Relaxed structures from a DFT study of gaseous Te(NHMe)(NEtMe); name: (ethylmethylamido)(methylamido)tellurium

They can include metastable forms and fragments. An ion may have rearranged or come apart. Learned potentials proposed many of the starting structures.

The neutral form of Te(NHMe)(NEtMe) (4 C, 12 H, 2 N and 1 Te atoms, singlet), relaxed in ωB97X-D3(BJ):
19
pbc="F F F"
Te 1.505 1.04 1.194
C -0.281 2.449 -0.756
N 1.078 1.983 -0.515
H -0.993 1.638 -0.998
H -0.65 2.962 0.146
H -0.294 3.175 -1.587
H 1.484 1.534 -1.324
C 0.202 -1.604 -1.077
C 0.689 -1.714 0.368
N 0.354 -0.581 1.223
C -1.058 -0.447 1.541
H 0.653 -0.731 -1.575
H -0.893 -1.496 -1.13
H 0.477 -2.503 -1.651
H 0.266 -2.626 0.831
H 1.784 -1.833 0.38
H -1.693 -0.21 0.666
H -1.197 0.353 2.282
H -1.432 -1.39 1.981

The cation of Te(NHMe)(NEtMe) (4 C, 12 H, 2 N and 1 Te atoms, charge +1, doublet), relaxed in ωB97X-D3(BJ):
19
pbc="F F F"
Te 0.068 0.4 -1.408
C -2.573 1.682 -0.843
N -1.11 1.824 -0.815
H -3.013 2.407 -0.142
H -2.85 0.674 -0.504
H -3.002 1.851 -1.843
H -0.762 2.758 -0.987
C 1.945 -1.972 -0.785
C 1.443 -1.412 0.535
N 0.557 -0.255 0.397
C 0.055 0.327 1.629
H 1.122 -2.349 -1.415
H 2.536 -1.233 -1.349
H 2.609 -2.826 -0.587
H 0.889 -2.182 1.101
H 2.288 -1.097 1.172
H -0.56 1.207 1.409
H -0.548 -0.422 2.169
H 0.906 0.619 2.264

The anion of Te(NHMe)(NEtMe) (4 C, 12 H, 2 N and 1 Te atoms, charge -1, doublet), relaxed in ωB97X-D3(BJ):
19
pbc="F F F"
Te -1.097 -0.155 0.969
C 0.833 -0.008 3.414
N -0.428 -0.6 3.012
H 0.785 1.083 3.248
H 1.722 -0.372 2.853
H 1.042 -0.166 4.494
H -0.378 -1.61 3.111
C 0.122 1.959 -1.622
C 0.222 0.452 -1.835
N -0.894 -0.266 -1.257
C -0.908 -1.629 -1.729
H -0.811 2.345 -2.064
H 0.105 2.19 -0.546
H 0.978 2.483 -2.086
H 1.203 0.091 -1.438
H 0.258 0.251 -2.93
H -1.037 -1.672 -2.835
H -1.743 -2.179 -1.265
H 0.026 -2.196 -1.496
